Calculated properties

PBE+D3 gives a Si_N center (next to 1 Ge and 3 Zn) in zinc germanium nitride (ZnGeN2) (R3m) (biaxially strained by -0.8% in the ordered crystal's own (0001) plane, 1 out of 14) (remark: doubtful: the moment doesn't fit the electron count, so bands are partly filled on this k-mesh) a total spin magnetic moment of the cell of 1.156 Bohr magnetons and a highest spin magnetic moment among all atomic sites of 0.391 Bohr magnetons.

revPBE+D3(BJ) gives a neutral V_Si center (site 4 of 4) in ordered Sn0.2Si0.8C (Cm) (supercell of 30 atoms) a total spin magnetic moment of the cell of 2.014 Bohr magnetons and a highest spin magnetic moment among all atomic sites of 0.333 Bohr magnetons.

HSE predicts that a Co_Cu center in lautite (CuAsS) (substitution level 1/8) has a total spin magnetic moment of the cell of 2 Bohr magnetons and a highest spin magnetic moment among all atomic sites of 1.825 Bohr magnetons.

RPBE+D3 predicts that a neutral Al_As center (next to 4 Al) in Al2InPAs2 (Imm2) (supercell of 30 atoms) has a total spin magnetic moment of the cell of 1.984 Bohr magnetons and a highest spin magnetic moment among all atomic sites of 0.174 Bohr magnetons.

PBE+D4 gives S substituting for Cl in rock-salt LiCl (Fm-3m) (1 in 27) a total spin magnetic moment of the cell of 1 Bohr magnetons and a highest spin magnetic moment among all atomic sites of 0.440 Bohr magnetons.

RPBE predicts that C substituting for N (site 2 of 4) in alpha-Si3N4 (P31c) (1 in 16) (remark: doubtful) has a total spin magnetic moment of the cell of 0.500 Bohr magnetons and a highest spin magnetic moment among all atomic sites of 0.344 Bohr magnetons.

GGA-PBEsol predicts that a neutral V_Si center in orthorhombic tridymite (silica) (C222_1) (supercell of 36 atoms) has a total spin magnetic moment of the cell of 2 Bohr magnetons and a highest spin magnetic moment among all atomic sites of 0.575 Bohr magnetons.

LDA predicts that a Hg_In center in SnIn2CdO6 (P-3m1) (Hg doping level: 12.5%) (remark: doubtful: a missing or small moment may come from starting with too little spin, or none) has a total spin magnetic moment of the cell of 0.000 Bohr magnetons and a highest spin magnetic moment among all atomic sites of 0.000 Bohr magnetons.

GGA-PBE predicts that a neutral V_Al center (site 3 of 4) in Al2InN3 (P3m1) (supercell of 36 atoms) (remark: doubtful: the moment doesn't fit the electron count, so bands are partly filled on this k-mesh) has a total spin magnetic moment of the cell of 1.922 Bohr magnetons and a highest spin magnetic moment among all atomic sites of 0.383 Bohr magnetons.

HSE gives Sn substituting for In in In2MnFeO6 (P-6m2) (1 in 6) (remark: not the ground state) a total spin magnetic moment of the cell of 26.22 Bohr magnetons and a highest spin magnetic moment among all atomic sites of 3.847 Bohr magnetons.

mBJ predicts that a Ge_Al center (site 2 of 2) in alpha-lithium aluminum hexahydride (substitution level 1/4) has a total spin magnetic moment of the cell of 1 Bohr magnetons and a highest spin magnetic moment among all atomic sites of 0.289 Bohr magnetons.

LDA predicts that a Pb_Al center (next to 1 As and 3 P) in ordered AlP0.5As0.5 (R3m) (-1.2% equibiaxial strain in (0001) ∥ cubic {111}, replacing 1 in every 14) (remark: doubtful) has a total spin magnetic moment of the cell of 0.159 Bohr magnetons and a highest spin magnetic moment among all atomic sites of 0.017 Bohr magnetons.

GGA-PBEsol predicts that a neutral V_N center (site 2 of 5) in ordered Sc0.4In0.4Ga0.2N (Cm) (supercell of 30 atoms) has a total spin magnetic moment of the cell of 0.926 Bohr magnetons and a highest spin magnetic moment among all atomic sites of 0.042 Bohr magnetons.

GGA-PBEsol predicts that a B_Si center (site 2 of 2) in GeSi2N4 (Cc) (substitution level 1/8) has a total spin magnetic moment of the cell of 0.999 Bohr magnetons and a highest spin magnetic moment among all atomic sites of 0.088 Bohr magnetons.

GGA-PBEsol predicts that a neutral Ge vacancy in MgGeN2 (P3m1) (under +2% of biaxial strain in the (0001) plane (on the ordered crystal's own axes), 36-atom cell) has a total spin magnetic moment of the cell of 3.999 Bohr magnetons and a highest spin magnetic moment among all atomic sites of 0.920 Bohr magnetons.

PBE+D3(BJ) gives a neutral Se vacancy (site 1 of 3) in Hf3ZrS5Se3 (Cm) (24-atom cell) (remark: doubtful: the moment doesn't fit the electron count, so bands are partly filled on this k-mesh) a total spin magnetic moment of the cell of 1.435 Bohr magnetons and a highest spin magnetic moment among all atomic sites of 0.129 Bohr magnetons.